First-principles data

HSE06 gives a near-interfacial C_i defect in the SiO2-on-4H-SiC(11-20) structure (6.4 Å into the 4H-SiC from interface 1, bonded to 1 C + 2 Si at charge +2, bonded to 1 C + 3 Si at charge -2) (remark: one site in one model; this method missed its lab check) an optical charge-transition level from charge +2 to +1, relative to the 4H-SiC VBM of 1.45 eV, an E_relax after vertical transition (+2 → +1) of 0.56 eV, an optical charge-transition level from charge +1 to +2, relative to the 4H-SiC VBM of 0.34 eV, an E_relax after vertical transition (+1 → +2) of 0.55 eV and a mass-weighted displacement ΔQ between charge states +2 and +1 of 1.7 amu^½ Å.
HSE06 predicts that an O vacancy near the Al2O3/4H-SiC(0001) interface (a-Al2O3/4H-SiC(000-1) C-face, interface 2, 1.8 Å into the a-Al2O3, site bonded to 3 Al) (remark: one site in one model; the glass itself may hold the carrier; not converged with the cell's size; this method missed its lab check) has an optical charge-transition level from charge -1 to -2, relative to the 4H-SiC VBM of 3.55 eV, an E_relax after vertical transition (-1 → -2) of 0.65 eV, an optical charge-transition level from charge -2 to -1, relative to the 4H-SiC VBM of 2.13 eV, an E_relax after vertical transition (-2 → -1) of 0.78 eV and a mass-weighted displacement ΔQ between charge states -1 and -2 of 1.7 amu^½ Å.